Simulation summary

Rb2K2ZnP2 in R3m by WC (remark: doubtful: it includes the strain energy of another functional's geometry) => mixing energy relative to K4ZnP2 and Rb4ZnP2 in the R-3m structure 5.146 meV atom⁻¹